First-principles data

CoSi₂ [Fm3̄m, cubic], randomly distributed Ar_Co substitutional defects, 2.9 per 100 lattice sites, or 9% of the Co sites by DFT-PBEsol (remark: many defects may have changed form on relaxing) → typical Ar–Ar nearest-neighbor distance 4.93 Å, typical separation of Ar from its nearest Co neighbour 3.40 Å, typical separation of Ar from its nearest Si neighbour 2.56 Å, typical Co–Co nearest-neighbor distance 3.74 Å, typical separation of Co from its nearest Si neighbour 2.23 Å, typical Si–Si nearest-neighbor distance 2.52 Å